Calculated properties

La4P2Te (R-3m) / r2SCAN+rVV10 / net spin moment with SOC 2.32 μB per formula unit
SbP₄O₁₂ (P2₁) / DFT (r2SCAN) / net spin moment with SOC 1.00 μB per formula unit
Y₈PtAs₃Te₄ (R-3m) / r2SCAN+rVV10 / net spin moment with SOC 1.05 μB per formula unit
Y₆AuTe₂ (P-62m) / r2SCAN+rVV10 / net spin moment with SOC 1.53 μB per formula unit
Ce₅Ir₄ (Pnma) / DFT (r2SCAN) / net spin moment with SOC 3.14 μB per formula unit
Na4PaO5 (I4/m) / DFT (r2SCAN) / net spin moment with SOC 0.95 μB per formula unit
Y12Ni6Au (Im-3) / DFT (r2SCAN) / net spin moment with SOC 2.65 μB per formula unit
Ba₃SrAu₂ (C2/m) / r2SCAN+rVV10 / net spin moment with SOC 0.31 μB per formula unit
LaU₂O₆ (P2₁) / r2SCAN+U / net spin moment with SOC 2.83 μB per formula unit
Sc6RhTe2 (P-62m) / DFT (r2SCAN) / net spin moment with SOC 0.98 μB per formula unit
BiCo4O8 (C2/m) / r2SCAN+U / net spin moment with SOC 1.00 μB per formula unit
Ta₃Ru₂ (P4/mmm) / DFT (r2SCAN) / net spin moment with SOC 0.55 μB per formula unit
HfNi11P (C2/m) / DFT (r2SCAN) / net spin moment with SOC 3.51 μB per formula unit
Sc5Au (C2/m) / DFT (r2SCAN) / net spin moment with SOC 1.82 μB per formula unit
Y₆RhSn₂ (P-62m) / DFT (r2SCAN) / net spin moment with SOC 2.65 μB per formula unit
UCo₅ (R-3m) / DFT (r2SCAN) / net spin moment with SOC 5.03 μB per formula unit
Ba₂CuIO₆ (I4/mmm) / DFT (r2SCAN) / net spin moment with SOC 0.14 μB per formula unit
Hf2NiCu3 (P4mm) / DFT (r2SCAN) / net spin moment with SOC 0.31 μB per formula unit
Bi12O16F5 (P-1) / DFT (r2SCAN) / net spin moment with SOC 1.00 μB per formula unit
Ti₂Mn₂RuIrSi₂ (P-4m2) / DFT (r2SCAN) / net spin moment with SOC 0.93 μB per formula unit
Mg₂Co₅SnB₂ (P4/mbm) / DFT (r2SCAN) / net spin moment with SOC 0.08 μB per formula unit
Rb₄YNp₃O₁₂ (Im-3m) / DFT (r2SCAN) / net spin moment with SOC 1.86 μB per formula unit
HfMo₂Mn₉ (Cm) / DFT (r2SCAN) / net spin moment with SOC 3.99 μB per formula unit
Ni₈Te (I4/mmm) / DFT (r2SCAN) / net spin moment with SOC 4.28 μB per formula unit